With r²SCAN+rVV10, we obtain for C5H9N2O8Yb (C2221, orthorhombic) a site-resolved magnetic moment (Yb) of 0.94 μ_B.

With DFT-r2SCAN, we obtain for Ba6Au5 (Immm) an absorption cross section per unit volume of a small sphere in water from 400 to 700 nm of 38 μm²/μm³ and an absorption cross section per unit volume of a small sphere in water from 700 to 1350 nm of 11 μm²/μm³.

With DFT-r2SCAN, we obtain for Sc2Co2Sn (Cmmm, orthorhombic) a lightness in the CIE L*a*b* color space of 77, a CIELAB a* (+ red, − green) of 0.00, a b* value of 2 and a C* of 2.

Calculations on LiSr2BiS4 (Imma, orthorhombic) with DFT-r2SCAN yield a CBM effective mass of 0.41 m_0.